Simulation summary

crystal  space group  system  functional  remark  mean electron effective mass [m_e]
ordered GaTe0.25Se0.75  P3m1  uniaxially strained by +2.4% along [11-20]  PBE+rVV10L  doubtful: the gap is so narrow that the bands may be inverted  0.06
Cd1 Hg1 S4 Zn2  P3m1  -  r2SCAN  -  0.15
cotunnite-type SrH2  Pnma  -  optB88-vdW  -  0.62
InGa2AlO6  R3  -  PBEsol+D3(BJ)  -  0.25
Cd1 Mg3 Te6 Zn2  Pm  -  r2SCAN  -  0.15
Ca1 Hf2 O6 Pb1  P4/mmm  at 3 gigapascals  PBE  -  0.63
triclinic CaGe2O5  -  -  r2SCAN  -  0.35
Al1 As2 Ga2 P1  Cm  (001) in-plane biaxial strain of +2%, no out-of-plane cell relaxation  PBEsol  -  0.07
K1 Lu1 O6 Zr2  Pmm2  -  SCAN  -  0.50
sodium metabismuthate  R3c  relaxed from R3c  PBEsol  -  0.66
ordered Al0.75In0.25N  I4/mmm  -  LDA  doubtful  0.35
ilmenite-type ZnSnO3  R-3  +2% biaxial strain in the (0001) plane  GLLB-SC  -  0.24
bismuth(III) chloride  -  atomically thin sheet  r2SCAN  -  0.76
Ag2 Sc2 Se3 Te1  Fmm2  -  PBE  -  1.24
Na1 P1 Sn1  P63mc  +3% biaxial strain parallel to (10-10)  RPBE  -  0.28
thiogallate-type cadmium aluminum sulfide  -  +2.4% biaxial strain parallel to (110)  PBEsol  -  0.26